Crystal & Space group & Functional & Volume [Å3/atom] \\
\hline
V$_{3}$NiCo$_{4}$Si$_{4}$ & No. 6 & PBEsol & 11.5 \\